Calculated properties

magnesium on the Si sublattice at the Σ11 (113)[1-10] symmetric tilt grain boundary in fluorite CoSi2, 1.07 solutes per nm² of boundary | r²SCAN | shortest Mg-Co contact 2.49 Å | shortest Mg-Si contact 2.63 Å | extra boundary-normal displacement of the grains compared with the clean boundary (positive = expansion) 0.06 Å